* PbAl<sub>2</sub>ZrO<sub>6</sub> (I-42m, no. 121): GGA-PBE (remark: doubtful: it includes the strain energy of another functional's geometry) energy of formation -2.49 eV/atom
* ordered MgSn<sub>0.5</sub>Si<sub>0.5</sub>O<sub>3</sub> (R3, no. 146): DFT-LDA (remark: doubtful: it includes the strain energy of another functional's geometry) energy of formation -2.72 eV/atom